{"compound": "Si", "system": "complex formed by an interstitial oxygen atom and an interstitial carbon atom (O_{i}–C_{i}), charge +1, Cs symmetry, local vibrational mode: the 2nd highest of 4", "method": "DFT-r2SCAN", "harmonic wavenumber [cm-1]": 802, "harmonic wavenumber (64-site cell, one k-point) [cm-1]": 797, "harmonic wavenumber (¹³C in place of ¹²C at the defect's C) [cm-1]": 780, "harmonic wavenumber (³⁰Si in place of ²⁸Si at a Si 1.79 Å from the defect's C) [cm-1]": 797}
{"compound": "α-cristobalite SiO2(101) with 4.9 single silanols per nm²", "system": "band of the bend of OH bonded to Si (mixed with the Si-O stretch of OH bonded to Si; motion of the slab's own bonds; the highest in wavenumber of 3 such; one mode per cell) at the reacting site after the step Hf-O-H* + ZrCl4 → Hf-O-ZrCl3* + HCl (earlier: HfCl4 binds at O-H and loses Cl as HCl, then H2O replaces the grafted group's Cl with OH, releasing HCl (three times)), 1.6 nm² cell", "method": "rev-vdW-DF2", "remark": "such values missed their lab check in r2SCAN+rVV10; the product may have lower forms", "harmonic wavenumber [cm-1]": 983}